Relaxed structures from a DFT study of As on Si's site at the perfect screw dislocation in Si (Fd-3m)

They can include metastable forms and reference structures, such as a clean host or a free molecule. Learned potentials proposed many of the starting structures, and made any amorphous part.

The defect in the dipole's cell (AsSi575, charge +1), relaxed in r2SCAN:
576
Lattice="20.3435 -18.8596 1.9249 19.8426 18.8596 -1.9245 0 0 15.3992" pbc="T T T"
Si 28.888 9.817 -0.958
Si 13.284 8.964 -0.69
Si 26.654 9.077 -0.733
Si 13.279 6.609 -0.626
Si 15.504 9.77 -0.552
Si 24.411 13.009 -0.575
Si 17.762 5.876 -0.46
Si 24.435 5.927 -0.531
Si 19.973 9.04 -0.492
Si 22.194 9.845 -0.535
Si 15.505 12.128 -0.52
Si 22.189 12.203 -0.484
Si 19.98 6.683 -0.449
Si 17.723 12.931 -0.444
Si 17.791 3.522 -0.32
Si 17.704 15.285 -0.313
Si 19.914 16.103 -0.292
Si 13.57 -0.452 0.048
Si 15.735 0.364 -0.029
Si 39.067 0.384 0.007
Si 19.854 18.454 -0.046
Si 5.597 0.441 0.079
Si 28.777 0.528 0.295
Si 24.642 -3.506 0.395
Si 13.504 -2.811 0.358
Si 5.487 2.785 0.357
Si 34.589 3.497 0.379
Si 26.864 -2.7 0.54
As 32.317 2.64 0.538
Si 11.319 -3.7 0.642
Si 7.719 3.509 0.607
Si 11.307 -6.019 0.717
Si 7.711 5.883 0.702
Si 29.144 -6.672 0.838
Si 30.005 6.678 0.842
Si 30.021 9.038 0.919
Si 9.055 -6.683 1.042
Si 9.926 6.651 1.049
Si 9.925 9.015 0.97
Si 31.358 -5.905 1.185
Si 27.742 3.692 1.247
Si 27.756 6.01 1.172
Si 12.161 9.759 1.191
Si 25.544 9.851 1.24
Si 31.35 -3.53 1.283
Si 12.204 2.678 1.349
Si 14.409 5.845 1.346
Si 25.544 12.215 1.301
Si 6.763 -2.664 1.377
Si 16.631 6.645 1.439
Si 23.321 6.709 1.405
Si 16.625 9.001 1.389
Si 23.317 9.066 1.373
Si 18.846 9.805 1.432
Si 14.379 12.911 1.391
Si 4.545 -3.487 1.5
Si 33.583 -2.812 1.524
Si 25.56 2.792 1.53
Si 14.425 3.487 1.492
Si 21.102 5.904 1.482
Si 18.839 12.161 1.475
Si 21.056 12.967 1.465
Si 10.286 -0.549 1.601
Si 18.914 2.736 1.638
Si 21.125 3.548 1.616
Si 21.029 15.321 1.605
Si 33.485 -0.466 1.825
Si 25.497 0.433 1.84
Si 23.332 -0.383 1.917
Si 2.2 0.416 1.905
Si 12.405 0.354 1.882
Si 18.988 0.386 1.904
Si 35.707 0.354 1.907
Si 16.781 -0.431 1.954
Si 6.676 -0.339 2.026
Si 19.162 -16.124 2.178
Si 21.373 -15.305 2.2
Si 21.277 -3.541 2.208
Si 16.832 -2.783 2.185
Si 21.349 -12.951 2.331
Si 19.088 -6.7 2.337
Si 21.307 -5.895 2.348
Si 14.62 -3.587 2.289
Si 23.488 -2.725 2.255
Si 35.659 2.694 2.274
Si 4.363 3.575 2.283
Si 16.89 -12.219 2.37
Si 23.568 -12.148 2.407
Si 16.875 -9.859 2.422
Si 23.566 -9.79 2.439
Si 19.099 -9.057 2.379
Si 14.633 -5.942 2.419
Si 14.655 -13.004 2.459
Si 25.789 -6.629 2.513
Si 10.154 -2.773 2.51
Si 12.414 -9.086 2.621
Si 25.786 -8.984 2.577
Si 12.417 -6.738 2.629
Si 28.038 -3.499 2.584
Si 28.027 -5.867 2.702
Si 8.813 2.868 2.654
Si 31.111 3.536 2.665
Si 31.153 5.892 2.698
Si 28.799 0.553 2.815
Si 8.711 0.562 2.93
Si 28.89 9.832 2.9
Si 7.934 -5.866 3.034
Si 11.059 5.849 3.042
Si 32.508 -6.75 3.108
Si 28.87 2.859 3.095
Si 26.66 9.077 3.145
Si 7.947 -3.497 3.153
Si 30.245 -2.776 3.229
Si 11.062 3.483 3.182
Si 13.283 6.634 3.23
Si 26.656 6.72 3.159
Si 13.277 8.997 3.166
Si 24.435 5.932 3.329
Si 15.503 9.78 3.298
Si 22.191 9.838 3.313
Si 15.497 12.137 3.329
Si 24.408 12.999 3.264
Si 34.713 -3.592 3.448
Si 17.756 5.869 3.387
Si 19.975 6.677 3.397
Si 19.97 9.033 3.355
Si 22.187 12.195 3.363
Si 17.716 12.939 3.407
Si 3.395 -2.719 3.482
Si 15.564 2.698 3.474
Si 17.78 3.512 3.525
Si 24.452 3.578 3.455
Si 17.694 15.295 3.54
Si 36.926 -2.788 3.55
Si 22.242 2.767 3.562
Si 19.905 16.107 3.563
Si 26.761 -0.345 3.713
Si 3.243 -0.379 3.82
Si 36.879 -0.435 3.785
Si 15.606 0.356 3.829
Si 22.29 0.417 3.83
Si 39.084 0.384 3.833
Si 19.833 18.457 3.829
Si 13.38 -0.459 3.93
Si 20.1 -0.403 3.858
Si 32.49 0.346 3.86
Si 5.407 0.436 3.898
Si 22.496 -16.094 4.099
Si 18.035 -15.343 4.133
Si 17.952 -3.568 4.125
Si 20.163 -2.754 4.104
Si 30.373 -0.555 4.143
Si 24.634 -3.489 4.242
Si 13.491 -2.803 4.207
Si 5.473 2.795 4.209
Si 18.009 -12.987 4.277
Si 24.688 -12.932 4.334
Si 20.23 -12.179 4.266
Si 20.221 -9.822 4.307
Si 22.444 -9.018 4.349
Si 15.756 -6.723 4.331
Si 22.437 -6.659 4.298
Si 17.975 -5.923 4.256
Si 34.527 3.494 4.255
Si 13.548 -12.232 4.44
Si 15.761 -9.079 4.364
Si 24.66 -5.851 4.394
Si 26.854 -2.67 4.361
Si 32.319 2.665 4.413
Si 26.911 -12.151 4.505
Si 13.542 -9.878 4.5
Si 26.911 -9.796 4.518
Si 11.259 -3.524 4.457
Si 7.658 3.685 4.494
Si 11.266 -5.899 4.554
Si 7.67 6.004 4.568
Si 29.147 -6.688 4.693
Si 30.01 6.661 4.702
Si 29.14 -9.046 4.765
Si 9.929 9.024 4.822
Si 30.018 9.025 4.766
Si 9.05 -6.664 4.901
Si 9.923 6.666 4.894
Si 31.399 -6.026 5.019
Si 27.796 5.888 5.037
Si 31.411 -3.707 5.095
Si 27.795 3.515 5.148
Si 12.158 9.775 5.069
Si 25.529 9.875 5.089
Si 6.773 -2.696 5.198
Si 12.214 2.649 5.227
Si 14.409 5.832 5.193
Si 16.626 9 5.237
Si 23.311 9.067 5.224
Si 25.53 12.228 5.154
Si 4.551 -3.503 5.337
Si 14.434 3.469 5.346
Si 21.095 5.907 5.332
Si 16.631 6.64 5.289
Si 23.312 6.711 5.257
Si 18.849 9.805 5.28
Si 18.843 12.162 5.32
Si 14.382 12.91 5.251
Si 21.063 12.971 5.312
Si 33.596 -2.816 5.378
Si 25.568 2.784 5.386
Si 21.04 15.327 5.449
Si 8.691 0.532 5.451
Si 18.906 2.736 5.484
Si 21.117 3.552 5.463
Si 33.666 -0.457 5.691
Si 6.572 -0.372 5.731
Si 18.968 0.385 5.729
Si 25.685 0.441 5.66
Si 16.778 -0.434 5.757
Si 23.46 -0.375 5.759
Si 2.197 0.414 5.804
Si 35.83 0.36 5.767
Si 12.302 0.324 5.876
Si 19.165 -16.127 6.023
Si 21.377 -15.314 6.044
Si 16.825 -2.784 6.025
Si 14.615 -3.593 6.134
Si 21.288 -3.53 6.062
Si 23.504 -2.717 6.114
Si 35.682 2.699 6.108
Si 4.358 3.573 6.138
Si 21.355 -12.958 6.179
Si 16.888 -12.209 6.226
Si 19.102 -9.049 6.233
Si 19.094 -6.693 6.191
Si 21.314 -5.887 6.2
Si 14.666 -13.009 6.328
Si 23.574 -12.155 6.256
Si 16.88 -9.852 6.275
Si 23.566 -9.799 6.288
Si 14.632 -5.947 6.26
Si 12.408 -9.086 6.445
Si 25.793 -9.017 6.42
Si 12.408 -6.729 6.431
Si 25.785 -6.655 6.357
Si 28.007 -3.504 6.406
Si 8.822 2.754 6.36
Si 31.116 3.487 6.446
Si 28.01 -5.871 6.544
Si 10.164 -2.882 6.503
Si 31.138 5.855 6.557
Si 30.357 -0.584 6.663
Si 28.888 9.818 6.747
Si 10.267 -0.577 6.78
Si 7.917 -5.861 6.894
Si 30.255 -2.89 6.934
Si 11.042 5.845 6.885
Si 32.503 -6.73 7.006
Si 7.917 -3.496 7.032
Si 11.03 3.477 7.004
Si 26.647 6.729 6.962
Si 13.284 8.965 7.01
Si 26.654 9.077 6.967
Si 28.912 2.753 7.082
Si 13.279 6.609 7.074
Si 15.504 9.77 7.147
Si 24.412 13.009 7.125
Si 17.763 5.876 7.239
Si 24.434 5.928 7.17
Si 19.973 9.04 7.207
Si 22.194 9.845 7.165
Si 15.505 12.128 7.178
Si 22.189 12.203 7.216
Si 34.711 -3.596 7.301
Si 3.415 -2.72 7.323
Si 15.581 2.706 7.333
Si 24.443 3.573 7.304
Si 19.981 6.683 7.251
Si 17.723 12.931 7.255
Si 36.92 -2.786 7.412
Si 22.233 2.766 7.404
Si 17.792 3.522 7.38
Si 17.704 15.286 7.384
Si 19.914 16.103 7.407
Si 32.392 0.32 7.56
Si 22.286 0.414 7.634
Si 13.57 -0.452 7.748
Si 3.373 -0.377 7.678
Si 20.08 -0.403 7.684
Si 26.661 -0.375 7.706
Si 36.875 -0.436 7.68
Si 15.735 0.364 7.671
Si 39.064 0.385 7.707
Si 19.854 18.455 7.652
Si 5.597 0.441 7.779
Si 20.154 -2.753 7.949
Si 22.489 -16.092 7.959
Si 18.046 -15.337 7.983
Si 17.942 -3.564 7.972
Si 28.78 0.529 7.986
Si 18.017 -12.984 8.123
Si 20.234 -12.178 8.111
Si 22.437 -6.663 8.148
Si 17.967 -5.92 8.105
Si 24.643 -3.506 8.095
Si 13.505 -2.811 8.058
Si 5.486 2.785 8.056
Si 34.526 3.473 8.086
Si 24.69 -12.931 8.193
Si 20.225 -9.823 8.155
Si 15.753 -9.079 8.215
Si 22.445 -9.02 8.197
Si 15.747 -6.722 8.182
Si 24.66 -5.864 8.241
Si 26.864 -2.698 8.238
Si 32.31 2.644 8.214
Si 13.526 -12.226 8.29
Si 13.525 -9.861 8.349
Si 11.319 -3.7 8.342
Si 7.718 3.509 8.306
Si 26.905 -12.13 8.404
Si 26.908 -9.779 8.395
Si 11.307 -6.019 8.417
Si 7.711 5.883 8.402
Si 29.143 -6.673 8.537
Si 30.012 6.672 8.547
Si 29.144 -9.037 8.617
Si 30.022 9.031 8.621
Si 9.055 -6.683 8.743
Si 9.925 6.651 8.749
Si 9.925 9.015 8.67
Si 31.358 -5.906 8.884
Si 27.746 3.687 8.946
Si 27.761 6.006 8.87
Si 12.161 9.759 8.891
Si 25.544 9.851 8.94
Si 31.352 -3.531 8.979
Si 12.204 2.678 9.049
Si 14.409 5.845 9.046
Si 25.545 12.215 9.001
Si 6.763 -2.665 9.078
Si 16.632 6.645 9.139
Si 23.322 6.709 9.107
Si 16.626 9.001 9.089
Si 23.317 9.066 9.074
Si 18.846 9.805 9.132
Si 14.381 12.907 9.091
Si 4.545 -3.487 9.199
Si 33.583 -2.809 9.226
Si 25.563 2.793 9.23
Si 14.425 3.487 9.192
Si 21.103 5.904 9.183
Si 18.839 12.161 9.174
Si 21.056 12.967 9.164
Si 10.286 -0.549 9.301
Si 18.915 2.736 9.339
Si 21.126 3.548 9.318
Si 21.03 15.321 9.304
Si 33.479 -0.464 9.5
Si 25.496 0.434 9.539
Si 23.332 -0.383 9.617
Si 2.2 0.416 9.605
Si 12.405 0.354 9.582
Si 18.988 0.386 9.604
Si 35.701 0.357 9.606
Si 16.782 -0.431 9.654
Si 6.677 -0.34 9.726
Si 19.161 -16.123 9.878
Si 21.371 -15.305 9.9
Si 21.277 -3.54 9.908
Si 16.832 -2.784 9.885
Si 21.35 -12.951 10.031
Si 19.089 -6.7 10.037
Si 21.307 -5.894 10.048
Si 14.62 -3.588 9.989
Si 23.488 -2.724 9.954
Si 35.66 2.701 9.956
Si 4.362 3.575 9.983
Si 16.884 -12.218 10.071
Si 23.568 -12.148 10.106
Si 16.877 -9.86 10.122
Si 23.566 -9.79 10.139
Si 19.099 -9.056 10.079
Si 14.632 -5.942 10.118
Si 14.661 -13.024 10.161
Si 25.789 -6.629 10.213
Si 10.154 -2.773 10.21
Si 12.414 -9.088 10.321
Si 25.786 -8.984 10.276
Si 12.417 -6.739 10.329
Si 28.037 -3.499 10.282
Si 31.148 3.483 10.259
Si 28.027 -5.866 10.401
Si 8.813 2.868 10.353
Si 31.154 5.847 10.394
Si 28.797 0.56 10.505
Si 8.711 0.562 10.63
Si 28.893 9.826 10.602
Si 7.934 -5.868 10.736
Si 11.059 5.849 10.742
Si 32.508 -6.75 10.807
Si 28.903 2.864 10.783
Si 26.662 9.075 10.844
Si 7.947 -3.498 10.854
Si 30.246 -2.778 10.924
Si 11.061 3.483 10.882
Si 13.283 6.634 10.93
Si 26.659 6.718 10.856
Si 13.277 8.996 10.866
Si 24.438 5.932 11.029
Si 15.504 9.778 10.998
Si 22.191 9.838 11.013
Si 15.499 12.134 11.029
Si 24.408 12.999 10.964
Si 34.716 -3.597 11.14
Si 17.756 5.869 11.087
Si 19.975 6.677 11.097
Si 19.97 9.033 11.055
Si 22.187 12.195 11.063
Si 17.717 12.938 11.107
Si 36.927 -2.79 11.249
Si 3.396 -2.719 11.181
Si 15.563 2.698 11.174
Si 17.779 3.512 11.225
Si 24.457 3.578 11.156
Si 17.696 15.294 11.238
Si 22.246 2.767 11.264
Si 19.907 16.106 11.262
Si 26.765 -0.343 11.41
Si 3.243 -0.379 11.519
Si 36.882 -0.436 11.475
Si 32.496 0.347 11.546
Si 15.606 0.356 11.528
Si 22.29 0.417 11.53
Si 39.086 0.383 11.531
Si 19.835 18.456 11.527
Si 13.38 -0.459 11.629
Si 20.101 -0.402 11.558
Si 5.408 0.436 11.597
Si 22.496 -16.094 11.798
Si 18.033 -15.344 11.835
Si 17.952 -3.569 11.825
Si 20.163 -2.754 11.803
Si 30.376 -0.552 11.824
Si 24.634 -3.488 11.941
Si 13.49 -2.803 11.907
Si 5.474 2.795 11.908
Si 34.522 3.494 11.94
Si 18.01 -12.987 11.973
Si 24.689 -12.931 12.033
Si 20.23 -12.179 11.965
Si 20.222 -9.822 12.006
Si 22.445 -9.017 12.049
Si 15.756 -6.725 12.031
Si 22.438 -6.658 11.997
Si 17.974 -5.923 11.955
Si 13.539 -12.239 12.13
Si 15.759 -9.081 12.062
Si 24.661 -5.85 12.093
Si 26.854 -2.668 12.059
Si 32.309 2.67 12.082
Si 26.911 -12.15 12.205
Si 13.54 -9.886 12.198
Si 26.911 -9.795 12.218
Si 11.258 -3.525 12.157
Si 7.658 3.685 12.193
Si 11.266 -5.9 12.253
Si 7.67 6.004 12.268
Si 29.147 -6.687 12.392
Si 30.018 6.646 12.386
Si 29.14 -9.046 12.465
Si 9.93 9.024 12.521
Si 30.022 9.013 12.467
Si 9.052 -6.669 12.602
Si 9.923 6.666 12.594
Si 31.399 -6.026 12.719
Si 27.801 5.888 12.734
Si 31.41 -3.705 12.791
Si 27.812 3.514 12.828
Si 12.159 9.775 12.768
Si 25.529 9.874 12.787
Si 6.773 -2.696 12.897
Si 12.214 2.649 12.926
Si 14.409 5.832 12.893
Si 16.626 8.999 12.937
Si 23.312 9.067 12.924
Si 25.531 12.227 12.854
Si 4.552 -3.504 13.037
Si 14.433 3.469 13.045
Si 21.095 5.907 13.031
Si 16.631 6.64 12.989
Si 23.313 6.71 12.956
Si 18.849 9.804 12.98
Si 18.843 12.162 13.02
Si 14.383 12.908 12.951
Si 21.063 12.971 13.011
Si 33.599 -2.829 13.074
Si 25.581 2.784 13.084
Si 21.041 15.327 13.149
Si 8.691 0.532 13.15
Si 18.906 2.736 13.183
Si 21.117 3.552 13.162
Si 33.68 -0.468 13.362
Si 6.572 -0.372 13.431
Si 18.967 0.385 13.429
Si 25.687 0.44 13.356
Si 16.778 -0.434 13.457
Si 23.461 -0.374 13.459
Si 2.198 0.414 13.504
Si 35.841 0.352 13.463
Si 12.301 0.324 13.575
Si 19.168 -16.127 13.72
Si 21.38 -15.313 13.746
Si 16.825 -2.784 13.725
Si 14.614 -3.593 13.833
Si 21.288 -3.53 13.762
Si 23.505 -2.716 13.813
Si 35.685 2.693 13.781
Si 4.359 3.574 13.839
Si 21.356 -12.957 13.878
Si 16.887 -12.209 13.921
Si 19.101 -9.049 13.931
Si 19.093 -6.693 13.89
Si 21.314 -5.886 13.9
Si 14.665 -13.01 14.017
Si 23.575 -12.154 13.956
Si 16.88 -9.852 13.973
Si 23.567 -9.797 13.988
Si 14.631 -5.948 13.959
Si 12.407 -9.087 14.141
Si 25.794 -9.015 14.12
Si 12.408 -6.73 14.13
Si 25.787 -6.652 14.056
Si 28.008 -3.499 14.104
Si 8.822 2.754 14.06
Si 31.101 3.48 14.115
Si 28.013 -5.868 14.244
Si 10.164 -2.882 14.203
Si 30.34 -0.575 14.342
Si 31.141 5.855 14.259
Si 10.267 -0.577 14.479
Si 7.917 -5.862 14.593
Si 30.26 -2.888 14.635
Si 11.042 5.845 14.585
Si 32.503 -6.73 14.706
Si 7.917 -3.496 14.732
Si 11.03 3.477 14.704
Si 26.649 6.728 14.657
Si 28.903 2.748 14.784
Si 34.713 -3.599 15
Si 3.415 -2.721 15.023
Si 15.58 2.706 15.032
Si 24.447 3.573 14.999
Si 36.922 -2.789 15.111
Si 22.236 2.766 15.102
Si 32.402 0.235 15.253
Si 22.286 0.413 15.333
Si 3.373 -0.377 15.377
Si 20.079 -0.403 15.383
Si 26.659 -0.377 15.404
Si 36.88 -0.44 15.38
Si 20.154 -2.753 15.649
Si 22.491 -16.092 15.659
Si 18.051 -15.335 15.682
Si 17.942 -3.564 15.671
Si 18.017 -12.982 15.819
Si 20.236 -12.178 15.81
Si 22.437 -6.663 15.847
Si 17.966 -5.92 15.804
Si 24.69 -12.93 15.893
Si 20.224 -9.823 15.854
Si 15.753 -9.08 15.912
Si 22.446 -9.02 15.897
Si 15.746 -6.723 15.882
Si 24.661 -5.864 15.941
Si 13.527 -12.223 15.977
Si 13.523 -9.858 16.046
Si 26.906 -12.13 16.103
Si 26.908 -9.779 16.095
Si 29.144 -9.037 16.316
